Task: estimate the HSE result for Ba3Mo2O9 [R-3c] (element: Cu).
Answer: average binding energy E$_b$ of Cu inserted into the lattice voids -1.44 eV, volumetric swelling on copper uptake 26.1 % and calculated energy gap E$_g$ of the copper-filled host 1.82 eV